bare Ru(0001), reaction Mo(NtBu)2(NMe2)2 → Mo(NtBu)(NMe2)2* + NtBu* (Mo(NtBu)2(NMe2)2 = bis(tert-butylimido)bis(dimethylamido)molybdenum), 1.57 nm² cell; rev-vdW-DF2//r2SCAN+rVV10 (remark: r2SCAN+rVV10 missed its lab check on barriers; other bonds change too); activation barrier relative to the adsorbed state 0.41 eV; apparent barrier (transition state vs. separated reactants) -2.97 eV; max ΔE‡ from a minimum on the path 0.51 eV
amorphous indium gallium zinc oxide with an atomic ratio of In:Ga:Zn = 1:3:6, O atom (neighbours Ga at 1.80 Å (which has 4 O), Ga at 1.85 Å (4 O), Zn at 2.06 Å (4 O); 3.22 Å from the defect) at an O vacancy (charge +2; the missing O was bonded to 2 Ga and 1 Zn; nearest metals Ga at 1.8 Å, Zn at 2.0 Å, Ga at 2.7 Å, Zn at 3.0 Å and Zn at 3.5 Å), broadened by 1 eV, energy scale aligned to the experimental peak of ZnO; r2SCAN with a full core hole (remark: not checked against measurements; a learned potential made the glass; includes a lasting rearrangement of the glass); oxygen K-edge photoabsorption cross section at peak 1 of 2 1.05 Mb; maximum cross-section σ_max of O K-edge absorption peak 2 of 2 1.06 Mb
amorphous InGaZnO4 (cooled at 3 K/ps), Zn atom (bonded to 4 O; 3.10 Å from the defect) at interstitial H (charge +1; as a hydroxyl; nearest metals Zn at 2.5 Å, In at 2.6 Å, Ga at 2.9 Å, Zn at 2.9 Å and Zn at 3.1 Å); r2SCAN meta-GGA (remark: such values missed their lab check; a learned potential made the glass; includes a lasting rearrangement of the glass); ⁶⁷Zn quadrupolar coupling constant C_Q 33.0 MHz; asymmetry parameter of the nuclear quadrupole interaction 0.63
Cu(100) with Ga on 1/4 of the lattice sites of the first layer; r2SCAN+rVV10 (remark: the added element's arrangement is assumed); work function Φ 4.66 eV
gaseous NbCl4, p = 10 Pa, p(N2) = 100 Pa; unimolecular rate theory on PBE0-D3(BJ) (remark: the same calculation in ωB97M-V missed its lab check on main-group rates); log10 of the upper limit to the total single-step unimolecular decomposition rate in s⁻¹ at 100 °C -39.1; log10 of the upper limit to the total single-step unimolecular decomposition rate in s⁻¹ at 200 °C -27.4; log10 of the upper limit to the total single-step unimolecular decomposition rate in s⁻¹ at 300 °C -19.9; log10 of the upper limit to the total single-step unimolecular decomposition rate in s⁻¹ at 400 °C -14.9
amorphous In-Ga-Zn oxide (In:Ga:Zn = 1:3:2), Ga atom (with a share of the trapped electrons; neighbours O at 1.87, 1.91 and 1.97 Å; nearest metal Ga at 2.54 Å; 3.46 Å from the defect) at interstitial H (charge -1; as a hydroxyl; nearest metals Ga at 2.4 Å, In at 2.7 Å, In at 2.8 Å, Ga at 3.1 Å and Zn at 3.4 Å); LAK ΔSCF on r2SCAN geometries (remark: not checked against measurements; a learned potential made the glass; metals trap two of the electrons, and in HSE06 such forms are almost never as stable as charge +1; without the cell's charged background, about 0.2 eV higher per unit of positive charge); gallium 2p core-level binding energy minus its mean value in the film without defects -0.17 eV
the reaction N2H4* → 2 NH2* on Mo(110) precovered with 8.0 O per nm², 1.12 nm² cell; harmonic transition-state theory on rev-vdW-DF2 (remark: this method missed its lab check on clean surfaces' barriers); log10 kf(200 °C) in s⁻¹ 7.6; log10 kf(300 °C) in s⁻¹ 8.5; log10 kf(400 °C) in s⁻¹ 9.2; 300 °C reverse rate constant per site at unit coverages, log10(k/s⁻¹) -11.1
free pair of neutral ruthenium and xenon atoms, CM-frame energies, classical scattering off the repulsive wall of the lowest electronic state found; scalar-relativistic CCSD(T) (remark: not checked against measurements; less sure, as one determinant describes the pair poorly); transport cross section at 1000 eV 1.98 Å²; transport cross section at 3000 eV 1.08 Å²
gaseous Ru(O)H, name: hydridooxoruthenium; ωB97M-V//ωB97X-D3(BJ) (remark: a ground state's spin is unsure); Ru 4d component of the MO hosting the attached electron after geometry relaxation of the anion 55 %; Ru 5s component of the MO hosting the attached electron after geometry relaxation of the anion 38 %; r_rms (added-electron orbital, anion at its optimized geometry) 1.7 Å
Ni12Lu2As7 [P-6], r2SCAN-relaxed structure; LAK + Boltzmann transport with a constant mean free path (remark: the same calculation in r2SCAN missed its lab check; so anisotropic that a polycrystal's value can lie far from the mean); ordinary low-field Hall coefficient RH for B ∥ a at 295 K (negative for electrons) 5.11 ×10⁻¹⁰ m³/C; ordinary Hall resistivity per unit field ρH/B at 295 K for weak B along c (negative for electron-like conduction) 17.8 ×10⁻¹⁰ m³/C; low-field ordinary Hall constant at 295 K, averaged over field directions (positive if hole-like) 9.34 ×10⁻¹⁰ m³/C
Si DB with Si_2O backbonding near the HfO2/Si(001) interface, 0.4 Å into the Si from interface 1, the upper (001) face of Si against HfO2, total charge 0, reaction: Si-H → bare Si + H on a nearby anion; HISS (remark: one path at one site in one model; the same calculation in HSE06 missed its lab check); activation energy of the forward reaction 1.96 eV
TiBr3 adsorbate on the Si termination of TiSi(210) (axis convention b < c < a); detailed balance with unit sticking on rev-vdW-DF2 (remark: this method missed its lab check on binding energies); log10(kd/s⁻¹) for desorption at 200 °C -17.0; log10(kd/s⁻¹) for desorption at 300 °C -10.9; log10(kd/s⁻¹) for desorption at 400 °C -6.7
amorphous HfO2 (6.7 OH nm⁻²) with co-adsorbed MoOCl3 and Cl from MoOCl4 dissociation, reaction MoOCl3* + H2 → MoHOCl2* + HCl, 10 Pa gas pressure, 1.19 nm² cell; transition-state theory on ωB97M-V//r2SCAN+rVV10 (remark: not checked against measurements; a lower path may exist; one patch of a glass that a learned potential made; the precursor's own reaction is doubtful; the reference surface relaxed to a lower form); Arrhenius Ea of the reaction from the adsorbed state at 250 °C 1.36 eV; log10 k_fwd (k_fwd in s⁻¹, adsorbed reactant) at 250 °C -4.5; log10 γ (γ = reaction probability per collision) at 250 °C -16.3
Pd2Zr [I4/mmm], r2SCAN-relaxed structure; r2SCAN meta-GGA (remark: the lattice has imaginary phonons at 295 K in one or more functionals); G/A (ballistic) across (001) 0.442 ×10¹⁵ S/m²; G/A (ballistic) across (100) 0.672 ×10¹⁵ S/m²; G/A (ballistic) across (110) 0.670 ×10¹⁵ S/m²; G/A (ballistic) across (101) 0.639 ×10¹⁵ S/m²; G/A (ballistic) across (111) 0.656 ×10¹⁵ S/m²
reaction MoO2F2(g) → MoOF2(g) + O(g); r2SCAN-D4//ωB97X-D3(BJ) (remark: not checked against measurements); bond dissociation energy D_0 6.68 eV
amorphous indium gallium zinc oxide with an atomic ratio of In:Ga:Zn = 3:1:2, O atom (of a hydroxyl; neighbours Zn at 2.01 Å (which has 6 O), In at 2.18 Å (5 O), In at 2.36 Å (6 O); H at 0.967 Å; 0.97 Å from the defect) at interstitial H (charge +1; as a hydroxyl; nearest metals Zn at 2.4 Å, In at 2.5 Å, Ga at 2.6 Å, Ga at 2.9 Å and In at 2.9 Å); r2SCAN ΔSCF (remark: a learned potential made the glass; includes a lasting rearrangement of the glass; without the cell's charged background, about 0.2 eV higher per unit of positive charge); oxygen 1s core-level binding energy minus its mean value in the film without defects 1.62 eV